DFT results

Compound & System & Theory & Remark & Result \\
\hline
Ge dangling bond bonded to two Si atoms and one Ge atom near the interface between SiO₂ and fully relaxed Si₀.₅Ge₀.₅(001) & 0.9 Å into the Si0.5Ge0.5 from interface 1, total charge 0, reaction: Ge-H → H in one of that atom's back bonds & RPBE & one path at one site in one model; the same calculation in HSE06 missed its lab check & forward barrier 1.44 eV \\
O vacancy near the SiO₂ interface on the polar faces of 4H-SiC (model 4) & 5.1 Å into the amorphous SiO2 from interface 1, the Si face, (0001), of 4H-SiC against SiO2, total charge 0, reaction: Si-Si + a free H atom → Si• + H-Si, or a bridge of H & HISS & one path at one site in one model; not checked against measurements & forward barrier 0.06 eV; reverse barrier 2.53 eV; reaction energy (final less initial state) -2.47 eV \\
regular bond between Si and N near the interface of nitrided SiO₂/Si(110) & 0.2 Å into the amorphous SiO2 from interface 1, total charge 0, reaction: Si-N + H2 → Si-H + H-N & DFT-HSE06 & one path at one site in one model; may include a change elsewhere in the stack; not checked against measurements & forward barrier 1.07 eV; reverse barrier 1.89 eV; reaction energy (final less initial state) -0.81 eV \\
V_N near the interfaces of Si₃N₄ on polar-terminated Al₀.₂₅Ga₀.₇₅N & 5.0 Å into the amorphous Si3N4 from interface 1, the metal face, (0001), of Al0.25Ga0.75N against Si3N4, total charge +1, reaction: among the atoms of the N vacancy + H2, a step that breaks Si-N, Si-N and H-H and forms H-Si, N-Si, Si-H, Si-H and Si-N & DFT-r2SCAN & one path at one site in one model; a more direct path may be much lower; the top is that of the reactants' approach, before the bond breaks; not checked against measurements & forward barrier 0.53 eV; reverse barrier 3.48 eV \\
vacant oxygen site near the boundary between (001)-oriented SnO and its amorphous Al₂O₃ overlayer & 1.7 Å into the amorphous Al2O3 from interface 1, total charge 0, reaction: the O vacancy + H2 → 2 H on its cations & r²SCAN+rVV10 & one path at one site in one model; not checked against measurements & forward barrier 0.77 eV; reverse barrier 1.57 eV; reaction energy (final less initial state) -0.80 eV \\
near-interface As dangling bond backed by Al, Ga and In (one each) in an Al₂O₃ on As-terminated In₀.₅Ga₀.₅As(001) stack & 1.1 Å into the In0.5Ga0.5As from interface 1, the upper As-terminated (001) face of In0.5Ga0.5As against Al2O3, total charge 0, reaction: As-H + H2O → As-OH + H2 & DFT-r2SCAN & one path at one site in one model; an end point may not be fully relaxed; may include a change elsewhere in the stack; more than one step, with one saddle converged; not checked against measurements & forward barrier 1.78 eV \\
regular Si-O bond near the interface of HfO2/nitrided SiO2 on Si(001) & 1.4 Å into the amorphous SiO2 from interface 2, the first interface of SiO2 with HfO2, total charge 0, reaction: Si-O + H2 → Si-H + H-O & r²SCAN+rVV10 & one path at one site in one model; an end point may not be fully relaxed; the path dips below its start; the reactants have a lower arrangement; not checked against measurements & forward barrier 2.09 eV; reaction energy (final less initial state) 1.57 eV \\
an O dangling bond (backed by one Si) near the interface of SiO2 on Si0.75Ge0.25(110) strained to Si & 5.7 Å into the amorphous SiO2 from interface 1, total charge 0, reaction: O-H → bare O + H on a nearby anion & DFT-HSE06 & one path at one site in one model; not checked against measurements & forward barrier 2.56 eV; reverse barrier 0.11 eV; reaction energy (final less initial state) 2.45 eV \\
near-interface Ga dangling bond with three N back-bonds at HfO₂/GaN(0001) & 0.7 Å into the GaN from interface 1, the Ga face, (0001), of GaN against HfO2, total charge 0, reaction: Ga-H + HF → Ga-F + H2 & DFT-HSE06 & one path at one site in one model; not checked against measurements & forward barrier 0.59 eV; reverse barrier 1.06 eV; reaction energy (final less initial state) -0.47 eV \\
O vacancy near the interface of amorphous SiO₂ on monolayer MoS₂ & 8.0 Å into the amorphous SiO2 from interface 1, total charge +1, reaction: Si-H-Si → Si-Si + H on a nearby anion & HSE06+D3(BJ) & one path at one site in one model; may include a change elsewhere in the stack; not checked against measurements & forward barrier 2.42 eV \\
normal As-As bond close to the interface between Al₂O₃ and the As-terminated GaAs(001) surface & 1.0 Å into the GaAs from interface 1, the upper As-terminated (001) face of GaAs against Al2O3, total charge 0, reaction: among the atoms of As-As + HF, a step that breaks As-H and forms As-H & RPBE & one path at one site in one model; a more direct path may be much lower; not checked against measurements & forward barrier 1.45 eV; reverse barrier 0.95 eV \\
oxygen vacancy (V_O) close to the interface between amorphous La₂O₃ and amorphous SiO₂ & 5.9 Å into the amorphous SiO2 from interface 1, total charge 0, reaction: Si-Si + H2O → Si-OH + H-Si & HISS & one path at one site in one model; not checked against measurements & forward barrier 1.32 eV; reverse barrier 2.51 eV; reaction energy (final less initial state) -1.19 eV \\
unbroken Si-O bond near the HfO₂/SiO₂/Si₀.₇₅Ge₀.₂₅(001) interface (Si₀.₇₅Ge₀.₂₅ strained to Si) & 0.5 Å into the amorphous SiO2 from interface 1, the upper (001) face of Si0.75Ge0.25 against SiO2, total charge 0, reaction: Si-O + HCl → Si-Cl + H-O & RPBE & one path at one site in one model; not checked against measurements & forward barrier 0.69 eV; reverse barrier 0.40 eV; reaction energy (final less initial state) 0.29 eV \\
regular In-O bond near the interface of Al2O3 on In-terminated InP(001) & 0.5 Å into the amorphous Al2O3 from interface 1, the upper cation-terminated (001) face of InP against Al2O3, total charge 0, reaction: In-O + H2 → In-H + H-O & DFT-r2SCAN & one path at one site in one model; the bonds that change differ from those named; may include a change elsewhere in the stack; not checked against measurements & forward barrier 0.28 eV \\
Si dangling bond back-bonded to three Si atoms near the Al₂O₃/Si(001) interface & 0.5 Å into the Si from interface 2, the lower (001) face of Si against Al2O3, total charge 0, reaction: among the atoms of Si-Cl + H2O, a step that breaks Si-Cl, Al-O and O-H and forms Si-O, Al-Cl and O-H & HISS & one path at one site in one model; a more direct path may be much lower; more than one step, with one saddle converged; not checked against measurements & forward barrier 0.60 eV \\
Ge dangling bond back-bonded to three Ge atoms near the HfO₂/Ge(001) interface & 0.7 Å into the Ge from interface 2, the lower (001) face of Ge against HfO2, total charge 0, reaction: Ge• + HF → Ge-F + H & HISS & one path at one site in one model; the released atom ends up bonded, not free; an end point may not be fully relaxed; not checked against measurements & forward barrier 0.14 eV \\
an O vacancy near the interface of orthorhombic HfO2(100) on amorphous SiO2 & 3.0 Å into the orthorhombic HfO2 from interface 1, total charge 0, reaction: among the atoms of the O vacancy + H2, a step that breaks Hf-H and forms Hf-H and Hf-H & r²SCAN+rVV10 & one path at one site in one model; a more direct path may be much lower; the start was held apart, and is no minimum; a doubtful saddle; no saddle lies above both ends; not checked against measurements & forward barrier 0.00 eV \\
normal Si-O bond in the near-interface region of SiO₂ on GaN(11̄00) & 1.3 Å into the amorphous SiO2 from interface 1, total charge 0, reaction: Si-O + HF → Si-F + H-O & RPBE & one path at one site in one model; not checked against measurements & forward barrier 1.64 eV; reverse barrier 0.64 eV; reaction energy (final less initial state) 0.99 eV \\
O vacancy near the interface of orthorhombic Hf₀.₅Zr₀.₅O₂(100) on amorphous SiO₂ & 3.0 Å into the orthorhombic Hf0.5Zr0.5O2 from interface 1, total charge +2, reaction: H in the O vacancy + H on a nearby anion → the vacancy + H2 & HISS & one path at one site in one model; the reactants have a lower arrangement; not checked against measurements & forward barrier 0.63 eV; reaction energy (final less initial state) 0.20 eV \\
an O vacancy near the interface of orthorhombic Hf0.5Zr0.5O2(100) on amorphous Al2O3 & 0.8 Å into the orthorhombic Hf0.5Zr0.5O2 from interface 1, total charge 0, reaction: the O vacancy + H2 → 2 H on its cations & r²SCAN+rVV10 & one path at one site in one model; the bonds that change differ from those named; the start was held apart, and is no minimum; a carrier stays in the bands, so the reacting atoms have another charge; not checked against measurements & forward barrier 0.46 eV; reaction energy (final less initial state) -0.10 eV \\
an O vacancy near the interface of amorphous Al2O3 on ZnO(11-20) & 1.7 Å into the amorphous Al2O3 from interface 1, total charge +2, reaction: H in the O vacancy + H on a nearby anion → the vacancy + H2 & DFT-r2SCAN & one path at one site in one model; not checked against measurements & forward barrier 0.32 eV; reverse barrier 0.45 eV; reaction energy (final less initial state) -0.13 eV \\
S vacancy near the interface of amorphous HfO₂ on monolayer MoS₂ & 1.5 Å into the monolayer MoS2 from interface 1, total charge +2, reaction: H in the S vacancy + H on a nearby anion → the vacancy + H2 & HSE06+D3(BJ) & one path at one site in one model; the H2 is bound to the site; not checked against measurements & forward barrier 0.32 eV; reverse barrier 0.10 eV; reaction energy (final less initial state) 0.22 eV \\
oxygen vacancy (V_O) close to the interface between amorphous Al₂O₃ and amorphous InGa₃Zn₂O₈ & 2.3 Å into the amorphous InGa3Zn2O8 from interface 2, total charge 0, reaction: the O vacancy + H2 → 2 H on its cations & r²SCAN+rVV10 & one path at one site in one model; only one step of a longer route, starting from an intermediate; not checked against measurements & forward barrier 0.44 eV; reverse barrier 1.34 eV; reaction energy (final less initial state) -0.90 eV \\
a regular Si-O bond near the interface of amorphous SiO2 on β-Ga2O3(-201) & 1.7 Å into the amorphous SiO2 from interface 1, total charge 0, reaction: Si-O + H2 → Si-H + H-O & DFT-HSE06 & one path at one site in one model; the bonds that change differ from those named; an end point may not be fully relaxed; more than one step, with one saddle converged; the reactants have a lower arrangement; not checked against measurements & forward barrier 1.09 eV \\
oxygen vacancy (V_O) close to the interface between amorphous La₂O₃ and amorphous HfO₂ & 5.4 Å into the amorphous HfO2 from interface 1, total charge +1, reaction: H in the O vacancy → the vacancy + H on a nearby anion & DFT-r2SCAN & one path at one site in one model; a higher saddle may be missing; not checked against measurements & forward barrier 3.45 eV; reverse barrier 0.68 eV \\
Ge dangling bond bonded to two Si atoms and one Ge atom near the interface between SiO₂ and fully relaxed Si₀.₂₅Ge₀.₇₅(001) & 0.9 Å into the Si0.25Ge0.75 from interface 1, total charge 0, reaction: Ge• + H2O → Ge-OH + H & DFT-r2SCAN & one path at one site in one model; the released atom ends up bonded, not free; not checked against measurements & forward barrier 0.99 eV \\
an N dangling bond (backed by two Si) near the interface of Si3N4 on Si(001) & 0.0 Å into the Si from interface 2, total charge -1, reaction: N-H + H in a bond of the channel → bare N + H2 & DFT-HSE06 & one path at one site in one model; the bonds that change differ from those named; not checked against measurements & forward barrier 1.29 eV \\